First-principles data

| Crystal | Symmetry | Case | Theory | Result |
|---|---|---|---|---|
| rhombohedral TiTaC2 (11-20) surface | R-3m | 9.3 Å thick film | PBE | density of electronic states g(E) within roughly 0.2 eV on either side of the Fermi level 0.377 states/eV per atom |
| rhombohedral B2CTe | R3m | - | LDA | density of electronic states g(E) within roughly 0.2 eV on either side of the Fermi level 0.211 states/eV per atom; mean magnitude of the group velocity on the Fermi surface 7.072 10⁵ m/s |